DFT results

Crystal, Symmetry, Method, Result
Ba2Pd6ZnGe, C2/m, r2SCAN meta-GGA, nearest-neighbour Pd–Ge distance 2.46 angstrom; nearest-neighbour Pd–Zn distance 2.57 angstrom; nearest-neighbour Ba–Pd distance 3.21 angstrom
hexagonal V4ZnC2P, P-6m2, r2SCAN meta-GGA, nearest-neighbour V–C distance 2.00 angstrom; nearest-neighbour V–P distance 2.38 angstrom; nearest-neighbour V–Zn distance 2.73 angstrom
orthorhombic AgAlSbS4, Imma, r2SCAN meta-GGA, nearest-neighbour Al–S distance 2.43 angstrom; nearest-neighbour Ag–S distance 2.46 angstrom; nearest-neighbour Sb–S distance 2.63 angstrom
tetragonal SrPtGe3, I4mm, r2SCAN meta-GGA, nearest-neighbour Pt–Ge distance 2.48 angstrom; nearest-neighbour Sr–Ge distance 3.33 angstrom
monoclinic Cs2Rb2IrO4, C2/m, r2SCAN meta-GGA, nearest-neighbour Ir–O distance 1.92 angstrom; nearest-neighbour Rb–O distance 2.77 angstrom; nearest-neighbour Cs–O distance 3.01 angstrom
orthorhombic Sc2RhPtIn4, Amm2, r2SCAN meta-GGA, nearest-neighbour Rh–In distance 2.70 angstrom; nearest-neighbour Pt–In distance 2.73 angstrom; nearest-neighbour Sc–Rh distance 2.84 angstrom; nearest-neighbour Sc–Pt distance 2.88 angstrom
monoclinic Sr2Ir2Sn, C2/c, r2SCAN meta-GGA, nearest-neighbour Ir–Ir distance 2.49 angstrom; nearest-neighbour Ir–Sn distance 2.71 angstrom; nearest-neighbour Sr–Ir distance 3.15 angstrom
monoclinic K3Nd2ErO6, C2/m, r2SCAN meta-GGA, nearest-neighbour Er–O distance 2.29 angstrom; nearest-neighbour Nd–O distance 2.41 angstrom; nearest-neighbour K–O distance 2.77 angstrom